First-principles data

Q: What does DFT (r2SCAN) give for Pd5InP (space group P4/mmm, #123)?
A: The net magnetic moment μ is 0.00 Bohr magnetons per atom.